Calculated properties

| Formula | Symmetry | System | Theory | Result |
|---|---|---|---|---|
| ZrNb₂Si₂C₅ | P3m1 | Sn_{C} defect (next to 4 Nb), 1 out of 20 | HLE17 | density of electronic states g(E) within roughly 0.4 eV on either side of the Fermi level 0.281 states/eV per atom |
| neptunium diboride (NpB₂) | P6/mmm | - | HISS | density of electronic states g(E) within roughly 0.4 eV on either side of the Fermi level 0.268 states/eV per atom; maximum local spin moment 2.876 μB |
| Ti₂TaMo₂ | R3̄m | - | BEEF-vdW | density of electronic states g(E) within roughly 0.4 eV on either side of the Fermi level 1.136 states/eV per atom |
| Ca2Ag | I4/mmm | Au substituting for Ag, 1 in 9 | r²SCAN | density of electronic states g(E) within roughly 0.4 eV on either side of the Fermi level 0.790 states/eV per atom |